Computed values

## barium copper scandium telluride BaCuScTe3 (Cmcm, orthorhombic)
r2SCAN results
bulk modulus K: 42 GPa